| formula | symmetry | functional | result |
|---|---|---|---|
| BaN4 | P-1 | r2SCAN | formation enthalpy -0.39 eV per atom |
| Mg3RhPd2In3 | P-62m | r2SCAN | average Mg Bader charge 1.57 e; average Rh Bader charge -1.35 e; average Pd Bader charge -1.57 e; average In Bader charge -0.08 e |